Simulation summary

| Crystal | System | Theory | Remark | Activation enthalpy at 298 K (from separated reactants, singlet path) [kJ/mol] |
|---|---|---|---|---|
| gas-phase reaction Hf(MeCp)2(CH3)2 + Si(OH)(CH3)(OSiH3)2 → Hf(OSi(CH3)(OSiH3)2)(MeCp)2(CH3) + CH4 | second reactant: a molecular model of a silanol beside a methyl; surface modeled: a low-k organosilicate | PW6B95-D3(BJ)//ωB97X-D3(BJ) | not checked against measurements | -12.4 |